Computed values

Task: estimate the DFT-PBEsol result for ordered Si$_{0.5}$Ge$_{0.5}$ (space group Cm) (-2% (010) biaxial strain) (remark: doubtful: the gap is so narrow that the bands may be crossed or inverted).
Answer: calculated minimum direct band gap 0.387 eV